Calculations on La$_3$BaTe$_4$ (Cmmm) with r2SCAN+rVV10, for the best-conducting or the mean polarisation (remark: above a zero of ε1 at 1.62 eV that is too damped to count) yield an energy ħω_pl of the lowest plasma resonance (highest-conductivity or mean polarisation) of 9.91 eV.

With r2SCANh, we obtain for SnHgAg$_2$Te$_4$ (I$\bar{4}$) a computed band gap of 0.56 eV.

With r2SCAN+rVV10, we obtain for Si$_2$BP (I$\bar{4}$2d) a density of 2.69 g/cm³, a formation energy ΔE$_{cp}$ relative to the most competing phases of 36 meV/atom and an energy of cohesion of 5.08 eV/atom.

Calculations on the (10$\bar{1}$3) Al$_2$LaSi$_2$ surface (P$\bar{3}$m1) with r2SCAN yield a surface energy of 0.90 J/m².

Calculations on Ba$_2$S$_3$ (P2$_1$/c) with r2SCAN yield an atomic volume of 30.8 A^3/atom.

With the Bethe-Salpeter equation for an X-ray absorption spectrum (on r2SCAN's bands), we obtain for simmonsite AlLiNa$_2$F$_6$ (remark: at one of F's 3 sites) a BSE-calculated cross-section σ at the first peak of the fluorine K-edge NEXAFS spectrum of 1.35 Mb.

Calculations on VMgO$_3$ (Cmcm) (temperature: 300, mass of: Mg, mass: 50.9) with Boltzmann equation in r2SCAN+U, with Mg's mass set to 50.9 (remark: without scattering by spins) yield a Tr(κ$_{ph}$)/3 at T = 300 K from the phonon Boltzmann equation at the r2SCAN+U level, with one atomic species assigned a different mass of 11.07 W/(m K), a maximum directional κ$_{lat}$ at T = 300 K from the phonon BTE with r²SCAN+U force constants and an artificial mass for one element of 12.46 W/(m K), a lattice thermal conductivity along the least conductive direction at 300 K (BTE, r2SCAN+U, atomic mass of one element modified) of 9.31 W/(m K), a ratio of κ$_{ph}$ in the most conductive direction to that in the least conductive at 300 K with one element assigned a different mass (BTE, r2SCAN with Hubbard U) of 1.34, an isotopically pure κ$_{lat}$ at 300 K (orientational average, phonon BTE, r²SCAN+U, mass substitution on one element) of 11.15 W/(m K) and a κ$_{lat}$(300 K) along the a axis from the BTE with r2SCAN+U force constants and mass substitution on one element of 11.44 W/(m K).

Calculations on Fe5Al4Si (C2/m) with r2SCAN yield a maximum on-site magnetic moment of 1.99 μB, a magnetization of 0.00 T and a magnitude of the spin polarization at the Fermi level of 0.00 %.